Calculated properties

According to r²SCAN+rVV10, the band of the O-H stretch of hydrogen-bonded OH bonded to Ge (the lower in wavenumber of 2 such; one mode per cell) at the reacting site after the step Ge-O-H* + Hf(NMe2)4 → Ge-O-Hf(NMe2)3* + HNMe2 (earlier: GeCl4 binds at O-H and loses Cl as HCl, then H2O replaces the grafted group's Cl with OH, releasing HCl (three times)) on α-cristobalite SiO2(101) with 4.9 single silanols per nm² (1.6 nm² cell) (remark: such values missed their lab check in r2SCAN+rVV10; the product may have lower forms; rough for a hydrogen-bonded group) has a ν<sub>anh</sub> (Morse estimate) of 2883 cm-1.

At the r²SCAN+rVV10 level, the band of the O-H stretch of hydrogen-bonded OH bonded to two Al (the higher in wavenumber of 2 such; one mode per cell) at the reacting site after the step O-SiMe3* + AlMe3 → O-AlMe2* + SiMe4 (earlier: SiMe3(NMe2) binds at O-H and loses NMe2 as HNMe2) on OH-terminated α-Al<sub>2</sub>O<sub>3</sub>(0001) with 15.3 bridging OH nm⁻² (computational cell 1.4 nm² in area) (remark: such values missed their lab check in r2SCAN+rVV10; the product may have lower forms; rough for a hydrogen-bonded group) shows a ν<sub>anh</sub> (Morse estimate) of 3641 cm-1.

At the r²SCAN+rVV10 level, the band of the O-H stretch of hydrogen-bonded OH bonded to two Hf (the higher in wavenumber of 2 such; one mode per cell) at the reacting site after the step N-H* + HfCl4 → N-HfCl3* + HCl on aminated monoclinic HfO2(001), with 3.8 bridging NH2 and 3.8 bridging OH per nm² (1.1 nm² cell) (remark: such values missed their lab check in r2SCAN+rVV10; the product may have lower forms; rough for a hydrogen-bonded group) shows a ν<sub>anh</sub> (Morse estimate) of 2596 cm-1.

According to r²SCAN+rVV10, the band of the O-H stretch of hydrogen-bonded OH bonded to In and Zn (one mode per cell) at the reacting site after the step O-H* + O-AlMe2* → (O)2AlMe* + CH4 (earlier: AlMe3 monomer binds at O-H and loses Me as CH4) on amorphous InGaZnO4 with 6.9 OH per nm² (1.2 nm² cell) (remark: such values missed their lab check in r2SCAN+rVV10; one small patch, and a learned potential made the glass; noisy force constants; the product may have lower forms; rough for a hydrogen-bonded group) has a ν<sub>anh</sub> (Morse estimate) of 3458 cm-1.

According to r²SCAN+rVV10, the band of the antisymmetric N-H stretch of weakly hydrogen-bonded NH2 bonded to Ga (one mode per cell) at the reacting site after the step N-H* + HfCl4 → N-HfCl3* + HCl on GaN(10-10), with one NH2 on each top Ga and one H on each top N (1.0 nm² cell) (remark: the product may have lower forms; rough for a hydrogen-bonded group) has a ν<sub>anh</sub> (Morse estimate) of 3367 cm-1.

According to r²SCAN+rVV10, the band of the O-H stretch of hydrogen-bonded OH bonded to three Mg (3 modes per cell) at the reacting site after the step O-H* + HfCl4 → O-HfCl3* + HCl on hydroxylated MgO(111), with 13.1 bridging OH per nm² (0.9 nm² cell) (remark: such values missed their lab check in r2SCAN+rVV10; the product may have lower forms; rough for a hydrogen-bonded group) has a ν<sub>anh</sub> (Morse estimate) of 3506 cm-1.

According to r²SCAN+rVV10, the band of the O-H stretch of weakly hydrogen-bonded OH bonded to Al (4 modes per cell) at the reacting site before the step O-H* + MoO2Cl2 → O-MoO2Cl* + HCl on AlN(10-10) with 1 ML OH atop surface Al and 1 ML H atop surface N (one per site) (computational cell 0.9 nm² in area) (remark: rough for a hydrogen-bonded group) has a ν<sub>anh</sub> (Morse estimate) of 3560 cm-1.